Simulation summary

1. nickel monosilicide (Pnma), MnP-type structure, axes b < a < c, in tension along [101], other stresses relaxed: r²SCAN (remark: past the peak, where the crystal may have given way) separation of the neighboring nickel atoms pulled apart most under tensile loading to 4.1% strain 2.743 Å